DFT results

Within r²SCAN, YbCl2 (P42/mnm) is found to have a magnetic moment of 0.00 μB/atom.

Within r²SCAN+rVV10, Cs1 Pa2 Rb1 S6 (Fm-3m, No. 225) is found to have a magnetic moment of 0.00 μB/atom.

Al3 O6 Sc1 (P2, No. 3) was studied in r²SCAN, where its magnetic moment equals 0.00 μB/atom.

Within r²SCAN, Ge3 Nb3 Re2 Ru1 (Ima2, No. 46) is found to have a magnetic moment of 0.00 μB/atom.

F6 Hg1 Zr1 (I4<sub>1</sub>/amd, No. 141) was studied in r²SCAN, where its magnetic moment equals 0.00 μB/atom.

Within r²SCAN+U, KBaMnO4 (Pnma) (remark: the magnetic order is undecided) is found to have a magnetic moment of 0.29 μB/atom.

TiNbHg8 (Pm-3m) was studied in r²SCAN, where its magnetic moment equals 0.55 μB/atom.

LiCdTl (I4mm) was studied in r²SCAN, where its magnetic moment equals 0.00 μB/atom.

Cl2 Sn1 (Amm2, No. 38) was studied in r²SCAN+rVV10, where its magnetic moment equals 0.00 μB/atom.

Co1 F1 O1 (P4<sub>2</sub>/m, No. 84) was studied in r²SCAN+U, where its magnetic moment equals 0.00 μB/atom.

Within r²SCAN, Au2 Mn6 Pt1 (Fmmm, No. 69) is found to have a magnetic moment of 0.00 μB/atom.

Within r²SCAN+rVV10, CsBrF (I4/mmm) is found to have a magnetic moment of 0.00 μB/atom.

Sn2 Th1 (Cmcm, No. 63) was studied in r²SCAN, where its magnetic moment equals 0.00 μB/atom.

B3 C3 U1 (Pm-3n, No. 223) was studied in r²SCAN, where its magnetic moment equals 0.43 μB/atom.

Within r²SCAN+rVV10, elpasolite K<sub>2</sub>LiScF<sub>6</sub> is found to have a magnetic moment of 0.00 μB/atom.

Within r²SCAN, Be2 Pt1 (Cmcm, No. 63) is found to have a magnetic moment of 0.00 μB/atom.

Within HSE, Bi2 F1 O5 Ta1 (Cm, No. 8) is found to have a magnetic moment of 0.00 μB/atom.

I1 Ni1 O6 Rb1 (P312, No. 149) was studied in GGA-PBE, where its magnetic moment equals 0.00 μB/atom.

Within r²SCAN+rVV10, Ga3 Hg2 In1 Te8 (C2, No. 5) is found to have a magnetic moment of 0.00 μB/atom.

Within r²SCAN+U, Ni1 O4 W1 (P2<sub>1</sub>/c, No. 14) is found to have a magnetic moment of 0.00 μB/atom.

Within r²SCAN+U, Fe1 O8 Re2 (Pmn2<sub>1</sub>, No. 31) is found to have a magnetic moment of 0.00 μB/atom.

Within r²SCAN, Ag1 H3 K2 (Cmce, No. 64) is found to have a magnetic moment of 0.00 μB/atom.

Within r²SCAN, F6 K2 Rb1 Rh1 (R3, No. 146) is found to have a magnetic moment of 0.00 μB/atom.

Ac2 S2 Se1 (Pnma, No. 62) was studied in r²SCAN+D4, where its magnetic moment equals 0.00 μB/atom.

Within r²SCAN+U, Cr1 O5 Ti2 (C2/m, No. 12) is found to have a magnetic moment of 0.50 μB/atom.

Cd1 F6 U1 (P2<sub>1</sub>/m, No. 11) was studied in r²SCAN, where its magnetic moment equals 0.00 μB/atom.

Within r²SCAN+rVV10, Al5 Cs2 F17 (Cmmm, No. 65) is found to have a magnetic moment of 0.00 μB/atom.

HfPd (Pm-3m) was studied in r²SCAN, where its magnetic moment equals 0.00 μB/atom.

Within r²SCAN+rVV10, Ba1 Bi1 S4 Sr1 (P-1, No. 2) is found to have a magnetic moment of 0.00 μB/atom.

Within r²SCAN, Mn2 Pt1 (I4/mmm, No. 139) is found to have a magnetic moment of 0.00 μB/atom.

Cs1 F3 Pb1 (R3c, No. 161) was studied in PBE0, where its magnetic moment equals 0.00 μB/atom.

Within r²SCAN, Ge1 Zr2 (I4/mmm, No. 139) is found to have a magnetic moment of 0.00 μB/atom.